With DFT-r2SCAN, we obtain for a (100)-oriented MgScHf surface (P4/nmm) (film 11.1 angstroms in thickness) a density of states within about 0.2 eV of the Fermi level of 1.004 states/eV per atom.
Calculations on a (11-20)-oriented CrMoCN surface (P3m1) (film 7.0 angstroms in thickness) with DFT-PBEsol yield a density of states within about 0.2 eV of the Fermi level of 0.644 states/eV per atom.
Calculations on a (110)-oriented La$_{5}$Au surface (P4/mmm) (film 10.5 angstroms in thickness) with optPBE-vdW yield a density of states within about 0.2 eV of the Fermi level of 1.539 states/eV per atom.
Calculations on LuPtP (P-6m2) with DFT-r2SCAN yield a density of states within about 0.2 eV of the Fermi level of 0.329 states/eV per atom and a mean Fermi velocity of 6.369 10⁵ m/s.
With DFT (LDA), we obtain for the (311) face of Po (polonium) (Pm-3m) (film 8.0 angstroms in thickness) a density of states within about 0.2 eV of the Fermi level of 0.368 states/eV per atom.
Calculations on a (100)-oriented CaNi$_{2}$Ga$_{2}$ surface (P4/nmm) (film 4.1 angstroms in thickness) with DFT-PBEsol (remark: doubtful) yield a density of states within about 0.2 eV of the Fermi level of 0.399 states/eV per atom.
With HLE17, we obtain for a (100)-oriented MnCr$_{2}$TeO$_{8}$ surface (Cmmm) (film 9.5 angstroms in thickness) (remark: not the ground state; doubtful: the run may have ended in a false, metastable or unconverged electronic or spin state) a density of states within about 0.2 eV of the Fermi level of 0.255 states/eV per atom, a spin polarisation near the Fermi level of 100 % and a largest spin moment on one atom of 3.123 μB.
With DFT-HSE06, we obtain for a (100)-oriented ZrCuGeAs surface (P4/nmm) (film 5.5 angstroms in thickness) a density of states within about 0.2 eV of the Fermi level of 0.532 states/eV per atom.
With HISS, we obtain for the (110) surface of IrNi3CuAl5 (P4mm) (8.2 Å film) a density of states within about 0.2 eV of the Fermi level of 0.323 states/eV per atom.
With DFT-r2SCAN, we obtain for a (11-20)-oriented MoRu$_{2}$Co surface (P-6m2) (film 6.7 angstroms in thickness) a density of states within about 0.2 eV of the Fermi level of 0.825 states/eV per atom, a spin polarisation near the Fermi level of -12.11 % and a largest spin moment on one atom of 2.140 μB.
With DFT-HSE06, we obtain for the (100) surface of Co4Pt4Ni (I4/mmm) (7.9 Å film) a density of states within about 0.2 eV of the Fermi level of 0.276 states/eV per atom and a spin polarisation near the Fermi level of -16.19 %.
Calculations on a film, in (001) orientation, of Sc$_{6}$Ag$_{5}$Sn (around 7 Å thick, {110} surface in the parent cubic setting, substitutional Cd on the outermost Ag sites) with WC yield a density of states within about 0.2 eV of the Fermi level of 1.219 states/eV per atom.
With rMS-RPBEl, we obtain for a (010)-oriented MnP-type tungsten phosphide surface (film 8.1 angstroms in thickness) a density of states within about 0.2 eV of the Fermi level of 0.612 states/eV per atom.
Calculations on a (100)-oriented TaCo$_{3}$ surface (I4/mmm) (film 9.0 angstroms in thickness) with HSE12s yield a density of states within about 0.2 eV of the Fermi level of 0.377 states/eV per atom, a spin polarisation near the Fermi level of 26.47 % and a largest spin moment on one atom of 2.179 μB.
With DFT-HSE06, we obtain for the (001) surface of Ti2TaW2Mo4 (C2/m) (20.1 Å film) a density of states within about 0.2 eV of the Fermi level of 0.649 states/eV per atom.
With SOGGA, we obtain for a (10-10)-oriented Mg$_{3}$Y$_{3}$Rh$_{2}$Zn surface (P-62m) (film 12.8 angstroms in thickness) (remark: doubtful) a density of states within about 0.2 eV of the Fermi level of 0.788 states/eV per atom.
With MS-PBEl, we obtain for the (101) surface of Ti3Sb (I4/mcm) (9.3 Å film) a density of states within about 0.2 eV of the Fermi level of 1.005 states/eV per atom.
Calculations on a (100)-oriented CaIrGa$_{3}$ surface (I4mm) (film 6.3 angstroms in thickness) with r2SCAN+SOC yield a density of states within about 0.2 eV of the Fermi level of 0.492 states/eV per atom.
Calculations on a freestanding sheet of 2H-tantalum disulfide (P6$_{3}$/mmc) (3 ML) with DFT-r2SCAN (remark: doubtful: the average over energy may be far from the value at the Fermi level itself, and can even change the other way) yield a density of states within about 0.2 eV of the Fermi level of 0.758 states/eV per atom.
Calculations on Hf5TiRh4 (P4/mmm) with MVS yield a density of states within about 0.2 eV of the Fermi level of 0.771 states/eV per atom.
Calculations on a freestanding sheet of VSb$_{3}$Se$_{8}$ (R-3m) (layer count 1) with HSE06+D3(BJ) yield a density of states within about 0.2 eV of the Fermi level of 0.122 states/eV per atom and a largest spin moment on one atom of 2.063 μB.
Calculations on a (010)-oriented Mg$_{3}$LaY$_{2}$Ir$_{3}$ surface (Amm2) (film 18.8 angstroms in thickness) with DFT-PBEsol yield a density of states within about 0.2 eV of the Fermi level of 0.469 states/eV per atom.
Calculations on Ru$_{2}$Co$_{2}$NiAl$_{5}$ (R-3m) with DFT-r2SCAN yield a density of states within about 0.2 eV of the Fermi level of 0.188 states/eV per atom, a shear modulus (Hill average) of 131.3 GPa, a Young's modulus (Hill average) of 324.3 GPa, an elastic constant C11 of 382.7 GPa, an elastic constant C12 of 116.9 GPa and an elastic constant C13 of 109.4 GPa.
With DFT-r2SCAN, we obtain for the (11-20) surface of Sc3Sb2S (P-3m1) (7.8 Å film) a density of states within about 0.2 eV of the Fermi level of 0.435 states/eV per atom.